Calculated properties

rhombohedral CIN (space group No. 160), at a pressure of 1 GPa by rVV10 → atomic volume 23.0 Å^3/atom
cubic W4PdGaS8 (space group No. 216) by PET-OMat-S (machine-learned potential) → atomic volume 18.6 Å^3/atom
monoclinic C4H10N2S4 (space group No. 14) by vdW-DF3-opt2 → atomic volume 12.1 Å^3/atom
Pb2CdSnTe4 (space group Imma), Imma order with 62% unlike pairs by GGA-PBEsol → atomic volume 31.2 Å^3/atom